Calculated properties

Crystal, Symmetry, Case, Functional, Remark, Highest phonon wavenumber at q = 0 (without LO–TO splitting) [cm-1]
HgMgS2, P3m1, +2% uniaxial strain along [0001], GGA-PBE, without LO-TO splitting, 309